tetragonal Pb$_4$Se$_3$Te (I4/mmm, No. 139), Pb$_\text{Se}^{×}$ (site 2 of 2), 40-atom host supercell
functional: DFT (r2SCAN)
average outward displacement of the defect's nearest neighbors: 0.072 Å
max. displacement of host atoms: 0.111 Å